Computed values

Crystal  Case  Functional  Remark  Contribution of the assigned motion to the band [%]
amorphous SiO2 with 4.1 OH per nm²  band of the bend of OH bonded to Si (mixed with the Si-O stretch of OH bonded to Si; motion of the slab's own bonds; the 4th highest in wavenumber of 4 such; one mode per cell) at the reacting site before the step O-H* + SiMe2(NMe2)2 → O-SiMe(NMe2)2* + CH4, 1.5 nm² cell  r2SCAN+rVV10  one small patch, and a learned potential made the glass; less sure, as it couples to atoms that were held  61